Relaxed structures from a DFT study of the etch step (*Ge)GeF3 + HF(g) + HF(g) → *GeH + GeF4(g) + HF(g) (HF breaking the last Ge-Ge back bond, with a second HF as the proton's relay; once the site has reacted with 2 HF) on Ge(111), with one H on each top Ge atom

They can include metastable forms, forms that only their symmetry keeps from distorting, and reference structures, such as a clean host or a free molecule. Many lattices were held, and may come from another functional. Learned potentials proposed many of the starting structures, and made any amorphous part.

A slab (3 F, 54 Ge and 19 H atoms), relaxed in r2SCAN+rVV10 with the first 27 atoms held:
76
Lattice="11.9997 0 0 -5.9999 10.3921 0 0 0 32.5" pbc="T T F"
H 0 0 6
H 4 0 6
H 8 0 6
H -2 3.464 6
H 2 3.464 6
H 6 3.464 6
H -4 6.928 6
H 0 6.928 6
H 4 6.928 6
Ge 0 0 7.541
Ge 4 0 7.541
Ge 8 0 7.541
Ge -2 3.464 7.541
Ge 2 3.464 7.541
Ge 6 3.464 7.541
Ge -4 6.928 7.541
Ge 0 6.928 7.541
Ge 4 6.928 7.541
Ge 0 2.309 8.358
Ge 4 2.309 8.358
Ge 8 2.309 8.358
Ge -2 5.773 8.358
Ge 2 5.773 8.358
Ge 6 5.773 8.358
Ge -4 9.237 8.358
Ge 0 9.237 8.358
Ge 4 9.237 8.358
Ge 0.008 2.314 10.794
Ge 4.004 2.29 10.778
Ge 8.011 2.315 10.795
Ge -1.992 5.772 10.798
Ge 2.006 5.778 10.794
Ge 6 5.751 10.816
Ge -4.042 9.21 10.837
Ge 3.979 9.242 10.806
Ge -0.039 9.255 10.762
Ge 1.947 8.109 11.546
Ge 2.008 1.148 11.603
Ge 6.015 1.155 11.596
Ge 10.013 1.161 11.619
Ge 0.015 4.622 11.619
Ge 4.001 4.585 11.598
Ge 8.016 4.62 11.637
Ge -2.005 8.081 11.613
Ge 5.928 8.04 11.721
Ge 2.091 1.207 14.033
Ge 6.073 1.153 14.026
Ge 4.088 4.495 14.027
Ge -1.89 8.099 14.048
Ge 1.977 8.165 13.955
Ge 10.051 1.183 14.06
Ge 0.06 4.634 14.062
Ge 8.048 4.633 14.085
H 3.32 7.474 14.213
Ge 6.177 8.194 14.231
H 4.149 5.976 14.447
Ge 4.073 0.017 14.829
Ge 8.059 0.018 14.834
Ge 0.097 6.939 14.847
Ge 0.099 0.145 14.888
Ge 6.085 3.418 14.865
Ge -1.939 3.489 14.855
Ge 2.059 3.489 14.863
Ge -3.833 6.936 14.897
Ge 4.966 7.352 16.227
H 4.064 0.02 16.378
H 0.106 0.23 16.428
H 6.065 3.314 16.401
H -1.938 3.472 16.403
H 2.06 3.455 16.408
H -3.788 6.923 16.442
H 0.098 6.971 16.391
H 2.028 10.371 16.379
F 3.281 7.279 16.665
F 5.521 5.784 16.753
F 5.569 8.348 17.52

A slab (5 F, 54 Ge and 21 H atoms), relaxed in r2SCAN+rVV10 with the first 27 atoms held:
80
Lattice="11.9997 0 0 -5.9999 10.3921 0 0 0 32.5" pbc="T T F"
H 0 0 6
H 4 0 6
H 8 0 6
H -2 3.464 6
H 2 3.464 6
H 6 3.464 6
H -4 6.928 6
H 0 6.928 6
H 4 6.928 6
Ge 0 0 7.541
Ge 4 0 7.541
Ge 8 0 7.541
Ge -2 3.464 7.541
Ge 2 3.464 7.541
Ge 6 3.464 7.541
Ge -4 6.928 7.541
Ge 0 6.928 7.541
Ge 4 6.928 7.541
Ge 0 2.309 8.358
Ge 4 2.309 8.358
Ge 8 2.309 8.358
Ge -2 5.773 8.358
Ge 2 5.773 8.358
Ge 6 5.773 8.358
Ge -4 9.237 8.358
Ge 0 9.237 8.358
Ge 4 9.237 8.358
Ge 0.008 2.313 10.794
Ge 4.003 2.294 10.78
Ge 8.008 2.313 10.788
Ge 6.001 5.748 10.812
Ge -1.989 5.781 10.801
Ge 2.003 5.778 10.795
Ge -4.027 9.212 10.841
Ge 3.973 9.241 10.803
Ge -0.044 9.251 10.766
Ge 2.007 1.149 11.609
Ge 6.014 1.155 11.591
Ge 10.009 1.162 11.605
Ge 0.013 4.62 11.619
Ge 3.999 4.592 11.604
Ge 8.02 4.617 11.623
Ge 1.945 8.107 11.551
Ge 5.932 8.043 11.694
Ge -1.999 8.081 11.656
Ge 2.098 1.204 14.042
Ge 6.069 1.151 14.016
Ge 10.035 1.181 14.039
Ge 4.088 4.486 14.035
Ge 1.977 8.161 13.959
Ge 0.062 4.637 14.061
Ge 8.052 4.621 14.064
Ge -1.87 8.1 14.108
H 3.333 7.493 14.217
Ge 6.22 8.207 14.187
H 4.144 5.968 14.474
Ge 8.051 0.016 14.83
Ge -1.935 3.483 14.848
Ge 4.079 0.031 14.857
Ge 0.084 0.154 14.863
Ge 6.092 3.412 14.86
Ge 2.054 3.486 14.869
Ge -3.825 6.913 14.888
Ge 0.119 6.926 14.887
Ge 4.996 7.313 16.159
H 4.104 0.113 16.395
H 0.036 0.242 16.401
H 6.079 3.306 16.394
H -1.946 3.46 16.395
H 2.057 3.457 16.413
H -3.867 6.843 16.427
H 0.178 6.926 16.422
H 2.027 10.381 16.374
F 5.469 5.744 16.745
F 3.354 7.413 16.711
F 5.73 8.251 17.505
F -1.81 8.055 17.566
H -4.894 8.882 17.645
F -4.043 9.326 17.649
H -2.633 8.495 17.685

A slab (5 F, 54 Ge and 21 H atoms), relaxed in r2SCAN+rVV10 with the first 27 atoms held:
80
Lattice="11.9997 0 0 -5.9999 10.3921 0 0 0 32.5" pbc="T T F"
H 0 0 6
H 4 0 6
H 8 0 6
H -2 3.464 6
H 2 3.464 6
H 6 3.464 6
H -4 6.928 6
H 0 6.928 6
H 4 6.928 6
Ge 0 0 7.541
Ge 4 0 7.541
Ge 8 0 7.541
Ge -2 3.464 7.541
Ge 2 3.464 7.541
Ge 6 3.464 7.541
Ge -4 6.928 7.541
Ge 0 6.928 7.541
Ge 4 6.928 7.541
Ge 0 2.309 8.358
Ge 4 2.309 8.358
Ge 8 2.309 8.358
Ge -2 5.773 8.358
Ge 2 5.773 8.358
Ge 6 5.773 8.358
Ge -4 9.237 8.358
Ge 0 9.237 8.358
Ge 4 9.237 8.358
Ge 0.012 2.328 10.799
Ge 4.007 2.265 10.763
Ge 8.011 2.307 10.785
Ge -1.994 5.783 10.798
Ge 2.015 5.775 10.794
Ge 6.006 5.755 10.8
Ge -0.024 9.239 10.775
Ge 3.964 9.239 10.814
Ge -4.035 9.23 10.853
Ge 4.016 4.561 11.545
Ge 6.017 1.146 11.589
Ge 2.005 1.174 11.637
Ge 10.019 1.163 11.609
Ge 0.015 4.64 11.622
Ge 8.021 4.609 11.611
Ge -2.012 8.091 11.63
Ge 1.957 8.09 11.605
Ge 5.93 8.053 11.712
Ge 6.067 1.126 14.009
Ge 10.009 1.177 14.045
Ge 4.22 4.591 13.95
Ge 8.083 4.572 14.044
Ge 1.928 8.145 14.032
Ge 2.17 1.402 14.068
Ge 0.059 4.698 14.066
H 4.584 6.11 14.121
Ge -2.009 8.136 14.068
Ge 5.984 7.771 14.241
H 3.171 7.339 14.424
H 6.5 9.376 14.67
Ge 6.116 3.393 14.842
Ge -1.907 3.476 14.841
Ge 8.041 0.011 14.875
Ge 4.052 0.058 14.862
Ge 2.153 3.726 14.865
Ge -3.876 6.835 14.898
Ge -0.021 6.997 14.868
Ge 0.121 0.54 15.023
H 4.117 0.091 16.4
H 7.929 0.077 16.406
H 6.07 3.339 16.377
H -1.929 3.458 16.388
H 2.171 3.675 16.408
H -3.808 6.737 16.429
H -0.008 6.989 16.411
Ge 4.811 7.548 16.424
F 4.19 9.25 16.351
F 5.487 5.875 16.506
H 0.091 0.637 16.551
F 3.249 6.969 16.913
F -4.078 9.27 17.067
H -4.825 8.817 17.443
F 5.855 8.026 17.784

A slab (5 F, 54 Ge and 21 H atoms), relaxed in r2SCAN+rVV10 with the first 27 atoms held:
80
Lattice="11.9997 0 0 -5.9999 10.3921 0 0 0 32.5" pbc="T T F"
H 0 0 6
H 4 0 6
H 8 0 6
H -2 3.464 6
H 2 3.464 6
H 6 3.464 6
H -4 6.928 6
H 0 6.928 6
H 4 6.928 6
Ge 0 0 7.541
Ge 4 0 7.541
Ge 8 0 7.541
Ge -2 3.464 7.541
Ge 2 3.464 7.541
Ge 6 3.464 7.541
Ge -4 6.928 7.541
Ge 0 6.928 7.541
Ge 4 6.928 7.541
Ge 0 2.309 8.358
Ge 4 2.309 8.358
Ge 8 2.309 8.358
Ge -2 5.773 8.358
Ge 2 5.773 8.358
Ge 6 5.773 8.358
Ge -4 9.237 8.358
Ge 0 9.237 8.358
Ge 4 9.237 8.358
Ge 0.009 2.324 10.799
Ge 4.008 2.256 10.762
Ge 8.007 2.301 10.784
Ge -1.997 5.778 10.797
Ge 2.011 5.768 10.794
Ge 6.004 5.756 10.796
Ge -0.028 9.229 10.78
Ge 3.96 9.237 10.814
Ge -4.039 9.23 10.855
Ge 4.016 4.556 11.534
Ge 6.016 1.137 11.589
Ge 2.003 1.175 11.639
Ge 10.015 1.159 11.611
Ge 0.011 4.634 11.624
Ge 8.015 4.604 11.605
Ge -2.023 8.083 11.635
Ge 1.958 8.08 11.613
Ge 5.923 8.054 11.712
Ge 4.238 4.586 13.936
Ge 6.067 1.103 14.008
Ge 10.018 1.168 14.048
Ge 8.081 4.559 14.036
Ge 1.904 8.128 14.045
Ge 2.169 1.414 14.069
Ge 0.049 4.699 14.069
H 4.687 6.111 14.053
Ge -2.052 8.13 14.074
Ge 5.921 7.726 14.238
H 3.118 7.282 14.463
H 6.474 9.362 14.694
Ge 6.121 3.373 14.838
Ge -1.912 3.467 14.84
Ge 4.04 0.055 14.861
Ge 2.157 3.748 14.865
Ge -3.925 6.819 14.895
Ge -0.062 6.996 14.875
Ge 2.049 10.39 14.881
Ge 0.131 0.523 15.024
H 4.106 0.084 16.4
H 7.923 0.07 16.411
H 6.069 3.337 16.375
H -1.949 3.46 16.386
H 2.186 3.7 16.408
H -3.859 6.71 16.428
H -0.042 6.981 16.418
Ge 4.741 7.568 16.433
F 4.215 9.301 16.353
H 0.108 0.661 16.549
F 5.313 5.855 16.489
F 3.165 7.092 16.985
F -4.091 9.244 17.079
H -4.841 8.79 17.448
F 5.837 7.986 17.768

A slab (5 F, 54 Ge and 21 H atoms), relaxed in r2SCAN+rVV10 with the first 27 atoms held:
80
Lattice="11.9997 0 0 -5.9999 10.3921 0 0 0 32.5" pbc="T T F"
H 0 0 6
H 4 0 6
H 8 0 6
H -2 3.464 6
H 2 3.464 6
H 6 3.464 6
H -4 6.928 6
H 0 6.928 6
H 4 6.928 6
Ge 0 0 7.541
Ge 4 0 7.541
Ge 8 0 7.541
Ge -2 3.464 7.541
Ge 2 3.464 7.541
Ge 6 3.464 7.541
Ge -4 6.928 7.541
Ge 0 6.928 7.541
Ge 4 6.928 7.541
Ge 0 2.309 8.358
Ge 4 2.309 8.358
Ge 8 2.309 8.358
Ge -2 5.773 8.358
Ge 2 5.773 8.358
Ge 6 5.773 8.358
Ge -4 9.237 8.358
Ge 0 9.237 8.358
Ge 4 9.237 8.358
Ge 0.005 2.319 10.799
Ge 4.002 2.284 10.777
Ge 8.011 2.3 10.787
Ge -2.002 5.784 10.796
Ge 2.005 5.775 10.798
Ge 6.01 5.778 10.789
Ge -4.041 9.22 10.828
Ge -0.001 9.226 10.794
Ge 4.027 9.2 10.808
Ge 4.02 4.594 11.55
Ge 6.011 1.146 11.587
Ge 10.014 1.132 11.589
Ge 2.001 1.163 11.629
Ge 0.001 4.631 11.613
Ge 8.007 4.605 11.595
Ge -2.017 8.097 11.62
Ge 2.003 8.082 11.63
Ge 5.985 8.04 11.748
Ge 6.026 1.128 14.015
Ge 9.991 1.158 14.029
Ge 4.148 4.607 13.965
Ge 8.034 4.609 14.029
Ge 2.131 1.393 14.074
Ge 0.001 4.689 14.056
Ge -2.122 8.12 14.06
Ge 1.87 8.112 14.073
H 4.444 6.099 14.334
Ge 5.665 7.887 14.261
H -5.291 9.353 14.26
H 3.035 7.318 14.685
Ge 6.07 3.409 14.814
Ge -1.966 3.469 14.832
Ge 7.902 6.911 14.81
Ge -0.132 6.992 14.85
Ge 4.014 0.041 14.856
Ge 8.004 0.003 14.854
Ge 0.108 0.339 14.904
Ge 2.086 3.702 14.856
H 0.086 0.082 16.423
H 4.094 0.08 16.397
H 7.958 0.085 16.396
H 6.031 3.416 16.363
H -1.983 3.455 16.382
H 2.104 3.655 16.404
H 8.063 6.777 16.351
H -0.101 6.96 16.401
F 4.036 5.92 16.985
F 3.699 8.718 17.208
F -3.859 9.253 17.501
H -4.462 8.553 17.61
Ge 4.384 7.32 17.87
F 6.077 7.508 18.006
F 3.782 7.118 19.438

A slab (5 F, 54 Ge and 21 H atoms), relaxed in r2SCAN+rVV10 with the first 27 atoms held:
80
Lattice="11.9997 0 0 -5.9999 10.3921 0 0 0 32.5" pbc="T T F"
H 0 0 6
H 4 0 6
H 8 0 6
H -2 3.464 6
H 2 3.464 6
H 6 3.464 6
H -4 6.928 6
H 0 6.928 6
H 4 6.928 6
Ge 0 0 7.541
Ge 4 0 7.541
Ge 8 0 7.541
Ge -2 3.464 7.541
Ge 2 3.464 7.541
Ge 6 3.464 7.541
Ge -4 6.928 7.541
Ge 0 6.928 7.541
Ge 4 6.928 7.541
Ge 0 2.309 8.358
Ge 4 2.309 8.358
Ge 8 2.309 8.358
Ge -2 5.773 8.358
Ge 2 5.773 8.358
Ge 6 5.773 8.358
Ge -4 9.237 8.358
Ge 0 9.237 8.358
Ge 4 9.237 8.358
Ge 0.009 2.32 10.799
Ge 4.006 2.282 10.777
Ge 8.014 2.301 10.786
Ge -2.001 5.785 10.796
Ge 2.006 5.773 10.797
Ge 6.012 5.78 10.789
Ge -4.04 9.221 10.829
Ge -0.002 9.224 10.794
Ge 4.026 9.199 10.807
Ge 4.022 4.593 11.548
Ge 6.017 1.143 11.585
Ge 10.018 1.132 11.583
Ge 2.004 1.164 11.631
Ge 0.002 4.632 11.614
Ge 8.009 4.607 11.596
Ge -2.018 8.096 11.626
Ge 2.002 8.08 11.627
Ge 5.985 8.043 11.749
Ge 6.035 1.122 14.012
Ge 9.996 1.156 14.021
Ge 4.155 4.607 13.962
Ge 8.035 4.61 14.029
Ge 2.137 1.397 14.075
Ge 0.001 4.689 14.058
Ge -2.129 8.121 14.067
Ge 1.867 8.104 14.069
H 4.461 6.1 14.329
Ge 5.655 7.891 14.26
H -5.281 9.35 14.281
H 3.022 7.294 14.679
Ge 6.074 3.403 14.812
Ge -1.965 3.465 14.83
Ge 7.89 6.911 14.813
Ge 2.014 10.387 14.85
Ge 4.02 0.044 14.858
Ge 0.113 0.342 14.902
Ge 2.091 3.707 14.856
Ge -0.138 6.992 14.852
H 0.08 0.095 16.423
H 4.107 0.092 16.397
H 7.974 0.076 16.393
H -1.986 3.442 16.38
H 6.036 3.409 16.361
H 2.114 3.66 16.404
H 8.041 6.779 16.356
H -0.096 6.96 16.403
F 4.221 5.83 16.987
F 3.584 8.57 17.225
F -3.828 9.276 17.481
H -4.462 8.614 17.627
Ge 4.403 7.249 17.891
F 6.064 7.619 18.053
F 3.807 6.97 19.449

A slab (5 F, 54 Ge and 21 H atoms), relaxed in r2SCAN+rVV10 with the first 27 atoms held:
80
Lattice="11.9997 0 0 -5.9999 10.3921 0 0 0 32.5" pbc="T T F"
H 0 0 6
H 4 0 6
H 8 0 6
H -2 3.464 6
H 2 3.464 6
H 6 3.464 6
H -4 6.928 6
H 0 6.928 6
H 4 6.928 6
Ge 0 0 7.541
Ge 4 0 7.541
Ge 8 0 7.541
Ge -2 3.464 7.541
Ge 2 3.464 7.541
Ge 6 3.464 7.541
Ge -4 6.928 7.541
Ge 0 6.928 7.541
Ge 4 6.928 7.541
Ge 0 2.309 8.358
Ge 4 2.309 8.358
Ge 8 2.309 8.358
Ge -2 5.773 8.358
Ge 2 5.773 8.358
Ge 6 5.773 8.358
Ge -4 9.237 8.358
Ge 0 9.237 8.358
Ge 4 9.237 8.358
Ge 0.015 2.311 10.798
Ge 3.997 2.291 10.783
Ge 8.008 2.313 10.789
Ge 5.999 5.748 10.811
Ge -1.99 5.769 10.795
Ge 2.005 5.778 10.794
Ge -4.034 9.221 10.841
Ge 3.976 9.243 10.803
Ge -0.039 9.256 10.761
Ge 1.946 8.109 11.548
Ge 2.009 1.152 11.644
Ge 6.012 1.157 11.592
Ge 10.011 1.164 11.605
Ge 0.015 4.62 11.619
Ge 4.001 4.589 11.601
Ge 8.017 4.616 11.624
Ge -2.001 8.077 11.61
Ge 5.932 8.041 11.697
Ge 6.071 1.149 14.018
Ge 10.041 1.183 14.039
Ge 4.085 4.493 14.029
Ge -1.876 8.101 14.042
Ge 1.975 8.168 13.956
Ge 2.102 1.216 14.092
Ge 0.064 4.632 14.061
Ge 8.047 4.619 14.066
H 3.322 7.482 14.217
Ge 6.221 8.21 14.191
H 4.16 5.976 14.46
Ge 8.056 0.022 14.831
Ge -1.938 3.485 14.848
Ge 4.089 0.008 14.85
Ge 0.082 0.152 14.879
Ge 6.085 3.413 14.86
Ge 2.058 3.508 14.897
Ge -3.814 6.919 14.874
Ge 0.1 6.934 14.851
Ge 4.981 7.326 16.161
H -0.001 0.205 16.415
H 6.077 3.311 16.395
H -1.949 3.462 16.395
H 2.059 3.549 16.433
H -3.79 6.884 16.418
H 0.098 6.969 16.395
H -1.844 10.373 16.39
H 2.032 10.383 16.375
F 3.33 7.413 16.694
F 5.467 5.762 16.75
F 5.68 8.271 17.519
F 2.15 1.3 17.563
H 2.089 0.378 17.749
H -4.915 8.802 17.778
F -4.029 9.156 17.866

A slab (5 F, 54 Ge and 21 H atoms), relaxed in r2SCAN+rVV10 with the first 27 atoms held:
80
Lattice="11.9997 0 0 -5.9999 10.3921 0 0 0 32.5" pbc="T T F"
H 0 0 6
H 4 0 6
H 8 0 6
H -2 3.464 6
H 2 3.464 6
H 6 3.464 6
H -4 6.928 6
H 0 6.928 6
H 4 6.928 6
Ge 0 0 7.541
Ge 4 0 7.541
Ge 8 0 7.541
Ge -2 3.464 7.541
Ge 2 3.464 7.541
Ge 6 3.464 7.541
Ge -4 6.928 7.541
Ge 0 6.928 7.541
Ge 4 6.928 7.541
Ge 0 2.309 8.358
Ge 4 2.309 8.358
Ge 8 2.309 8.358
Ge -2 5.773 8.358
Ge 2 5.773 8.358
Ge 6 5.773 8.358
Ge -4 9.237 8.358
Ge 0 9.237 8.358
Ge 4 9.237 8.358
Ge 0.002 2.317 10.796
Ge 3.996 2.259 10.76
Ge 8.009 2.321 10.798
Ge 6.005 5.735 10.809
Ge -1.998 5.774 10.798
Ge 2.01 5.773 10.793
Ge -4.038 9.214 10.833
Ge -0.005 9.246 10.78
Ge 3.982 9.247 10.811
Ge 3.999 4.551 11.538
Ge 1.996 1.149 11.612
Ge 6.011 1.161 11.595
Ge 10.008 1.164 11.627
Ge 0.011 4.629 11.614
Ge -1.996 8.088 11.598
Ge 1.984 8.09 11.609
Ge 8.02 4.62 11.664
Ge 5.931 8.033 11.694
Ge 4.079 4.555 13.942
Ge 6.038 1.219 14.024
Ge 2.085 1.257 14.046
Ge -1.915 8.137 14.026
Ge 1.925 8.218 14.042
Ge 10.035 1.19 14.069
Ge 8.057 4.63 14.124
Ge 0.042 4.656 14.054
H 4.165 6.068 14.185
Ge 6.224 8.211 14.182
H 3.223 7.507 14.499
Ge 4.059 0.052 14.829
Ge 2.069 3.561 14.842
Ge 8.006 0.099 14.866
Ge 0.098 0.158 14.876
Ge -1.924 3.485 14.883
Ge 6.036 3.491 14.864
Ge -3.822 6.942 14.896
Ge 0.036 6.957 14.859
Ge 4.817 7.582 16.136
H 4.057 0.038 16.377
H 7.915 0.145 16.401
H 0.097 0.158 16.422
H -1.857 3.44 16.42
H 5.918 3.446 16.397
H 2.099 3.537 16.386
H -3.751 6.987 16.432
H 0.012 6.967 16.404
F 4.144 6.073 16.687
F 3.67 8.733 16.756
F 8.116 4.458 17.428
F 5.993 7.764 17.482
H 7.595 4.959 18.042
H 6.39 6.628 18.425
F 6.705 5.888 18.943

A slab (5 F, 54 Ge and 21 H atoms), relaxed in r2SCAN+rVV10 with the first 27 atoms held:
80
Lattice="11.9997 0 0 -5.9999 10.3921 0 0 0 32.5" pbc="T T F"
H 0 0 6
H 4 0 6
H 8 0 6
H -2 3.464 6
H 2 3.464 6
H 6 3.464 6
H -4 6.928 6
H 0 6.928 6
H 4 6.928 6
Ge 0 0 7.541
Ge 4 0 7.541
Ge 8 0 7.541
Ge -2 3.464 7.541
Ge 2 3.464 7.541
Ge 6 3.464 7.541
Ge -4 6.928 7.541
Ge 0 6.928 7.541
Ge 4 6.928 7.541
Ge 0 2.309 8.358
Ge 4 2.309 8.358
Ge 8 2.309 8.358
Ge -2 5.773 8.358
Ge 2 5.773 8.358
Ge 6 5.773 8.358
Ge -4 9.237 8.358
Ge 0 9.237 8.358
Ge 4 9.237 8.358
Ge 0.003 2.314 10.798
Ge 4.001 2.272 10.769
Ge 8.017 2.31 10.796
Ge 5.992 5.741 10.805
Ge -1.991 5.775 10.795
Ge 2.009 5.774 10.792
Ge -4.039 9.211 10.836
Ge -0.019 9.25 10.771
Ge 3.977 9.257 10.813
Ge 2.001 1.147 11.606
Ge 6.015 1.158 11.596
Ge 0.015 4.625 11.613
Ge 3.996 4.564 11.574
Ge 8.014 4.62 11.616
Ge -1.998 8.086 11.607
Ge 1.967 8.099 11.573
Ge 10.015 1.169 11.661
Ge 5.922 8.035 11.696
Ge 2.087 1.225 14.038
Ge 6.057 1.192 14.025
Ge 4.082 4.527 13.993
Ge -1.89 8.126 14.041
Ge 1.959 8.201 13.988
Ge 10.043 1.202 14.12
Ge 0.052 4.649 14.053
Ge 8.056 4.639 14.053
Ge 6.216 8.217 14.187
H 4.121 6.028 14.326
H 3.277 7.498 14.358
Ge 4.069 0.042 14.836
Ge 6.076 3.466 14.85
Ge 0.08 6.952 14.847
Ge 8.023 0.058 14.858
Ge 0.104 0.153 14.907
Ge -1.942 3.521 14.879
Ge 2.061 3.517 14.85
Ge -3.821 6.935 14.869
Ge 5.019 7.435 16.231
H 4.062 0.034 16.383
H 7.913 0.011 16.393
H 0.153 0.151 16.445
H 6.059 3.402 16.388
H 2.071 3.489 16.395
H -1.952 3.591 16.416
H -3.803 6.906 16.414
H 0.07 6.973 16.392
F 4.903 5.783 16.761
F 3.436 8.016 16.829
F 10.028 1.329 17.497
F 5.962 8.11 17.528
H 9.75 0.598 18.03
H 3.324 8.961 18.073
F 3.237 9.645 18.729

A slab (5 F, 54 Ge and 21 H atoms), relaxed in r2SCAN+rVV10 with the first 27 atoms held:
80
Lattice="11.9997 0 0 -5.9999 10.3921 0 0 0 32.5" pbc="T T F"
H 0 0 6
H 4 0 6
H 8 0 6
H -2 3.464 6
H 2 3.464 6
H 6 3.464 6
H -4 6.928 6
H 0 6.928 6
H 4 6.928 6
Ge 0 0 7.541
Ge 4 0 7.541
Ge 8 0 7.541
Ge -2 3.464 7.541
Ge 2 3.464 7.541
Ge 6 3.464 7.541
Ge -4 6.928 7.541
Ge 0 6.928 7.541
Ge 4 6.928 7.541
Ge 0 2.309 8.358
Ge 4 2.309 8.358
Ge 8 2.309 8.358
Ge -2 5.773 8.358
Ge 2 5.773 8.358
Ge 6 5.773 8.358
Ge -4 9.237 8.358
Ge 0 9.237 8.358
Ge 4 9.237 8.358
Ge 0.002 2.31 10.798
Ge 4.006 2.296 10.778
Ge 8.015 2.309 10.797
Ge 6 5.749 10.811
Ge -1.992 5.771 10.796
Ge 2.005 5.779 10.792
Ge -4.035 9.214 10.834
Ge -0.038 9.256 10.76
Ge 3.973 9.256 10.809
Ge 1.948 8.109 11.545
Ge 2.009 1.152 11.597
Ge 6.013 1.156 11.596
Ge 0.016 4.62 11.612
Ge 3.999 4.592 11.602
Ge 8.015 4.617 11.626
Ge -2.001 8.079 11.611
Ge 10.013 1.165 11.66
Ge 5.928 8.043 11.693
Ge 6.074 1.147 14.024
Ge 2.094 1.201 14.025
Ge 4.087 4.48 14.032
Ge -1.877 8.099 14.045
Ge 1.977 8.17 13.951
Ge 10.042 1.188 14.118
Ge 0.053 4.632 14.051
Ge 8.051 4.623 14.068
H 3.319 7.474 14.213
Ge 6.221 8.211 14.184
H 4.141 5.963 14.474
Ge 4.074 0.016 14.831
Ge 0.105 6.931 14.844
Ge 8.044 0.009 14.861
Ge 0.107 0.144 14.894
Ge 6.091 3.411 14.865
Ge -1.941 3.505 14.877
Ge 2.047 3.482 14.858
Ge -3.819 6.925 14.876
Ge 4.985 7.3 16.144
H 4.06 0.017 16.379
H 0.186 0.177 16.43
H 6.077 3.301 16.399
H 2.047 3.444 16.403
H -1.942 3.58 16.414
H -3.803 6.923 16.422
H 0.102 6.963 16.388
H 1.957 10.325 16.396
F 5.475 5.739 16.739
F 3.339 7.391 16.702
F 9.968 1.326 17.434
F 5.704 8.24 17.493
H 10.185 0.663 18.077
H 5.021 9.192 18.477
F 4.612 9.867 19.016

A slab (53 Ge and 20 H atoms), relaxed in r2SCAN+rVV10 with the first 27 atoms held:
73
Lattice="11.9997 0 0 -5.9999 10.3921 0 0 0 32.5" pbc="T T F"
H 0 0 6
H 4 0 6
H 8 0 6
H -2 3.464 6
H 2 3.464 6
H 6 3.464 6
H -4 6.928 6
H 0 6.928 6
H 4 6.928 6
Ge 0 0 7.541
Ge 4 0 7.541
Ge 8 0 7.541
Ge -2 3.464 7.541
Ge 2 3.464 7.541
Ge 6 3.464 7.541
Ge -4 6.928 7.541
Ge 0 6.928 7.541
Ge 4 6.928 7.541
Ge 0 2.309 8.358
Ge 4 2.309 8.358
Ge 8 2.309 8.358
Ge -2 5.773 8.358
Ge 2 5.773 8.358
Ge 6 5.773 8.358
Ge -4 9.237 8.358
Ge 0 9.237 8.358
Ge 4 9.237 8.358
Ge 0.006 2.322 10.798
Ge 4.013 2.291 10.785
Ge 8.011 2.301 10.795
Ge -2.005 5.782 10.796
Ge 2.008 5.772 10.798
Ge 6.016 5.78 10.785
Ge -4.042 9.226 10.816
Ge 0 9.224 10.796
Ge 4.027 9.201 10.803
Ge 6.016 1.138 11.609
Ge 10.018 1.131 11.591
Ge 2.006 1.169 11.617
Ge 0.001 4.633 11.613
Ge 4.028 4.604 11.566
Ge 8.006 4.608 11.61
Ge -2.024 8.096 11.609
Ge 2.005 8.078 11.626
Ge 5.99 8.044 11.724
Ge 9.992 1.163 14.035
Ge 4.152 4.605 13.99
Ge -2.152 8.105 14.044
Ge 6.039 1.112 14.052
Ge 2.127 1.397 14.057
Ge 8.024 4.628 14.051
Ge -0.005 4.691 14.056
Ge 1.861 8.092 14.068
H -5.293 9.369 14.113
Ge 5.628 7.919 14.217
H 4.446 6.083 14.422
H 2.997 7.274 14.698
Ge 3.996 0.026 14.839
Ge 6.073 3.399 14.833
Ge -1.972 3.475 14.836
Ge 7.851 6.94 14.821
Ge -0.156 6.996 14.844
Ge 0.117 0.304 14.867
Ge 2.08 3.699 14.855
Ge 2.028 10.367 14.865
H 3.999 0.028 16.39
H 8.029 0.01 16.413
H 6.033 3.417 16.382
H -1.976 3.451 16.387
H 2.093 3.641 16.404
H 7.988 6.887 16.37
H -0.128 6.967 16.393
H -5.837 10.36 16.374
